Simulation summary

crystal	symmetry	system	functional	remark	result
HZO	Pc	complex formed by an oxygen vacancy defect and a substitutional silicon impurity at the hafnium site, on the O sublattice with 2 Hf and 1 Zr neighbours, average bond length 2.11 Å, total magnetization 0 μB for q = 0 and 1 μB for q = -1, in a metastable structure at q = -1	DD-r2SCAN	it has rearranged away from the named sites	(0/1−) CTL above the VBM 5.47 eV; (0/1−) CTL below the CBM 0.86 eV
3C-silicon carbide	-	substitutional gold impurity at the silicon site, most favourable atomic arrangement for each defect charge	DD-r2SCAN	the spin is unsure; not checked against measurements	(0/1−) CTL above the VBM 1.86 eV; shift per unit pressure of the (0/-1) defect level measured from the valence band edge, E$_T$ − E$_V$ 4 meV/GPa; shift per unit pressure of the (0/-1) trap depth measured from the conduction band edge, E$_C$ − E$_T$ -6 meV/GPa
HfO2	Pca21	N on O's site next to Sc on Hf's site, in its lowest form at each charge	r2SCAN	not checked against measurements	(3+/2+) CTL above the VBM 0.71 eV; shift per unit pressure of the (+3/+2) defect level measured from the valence band edge, E$_T$ − E$_V$ -20 meV/GPa; shift per unit pressure of the (+3/+2) trap depth measured from the conduction band edge, E$_C$ − E$_T$ 31 meV/GPa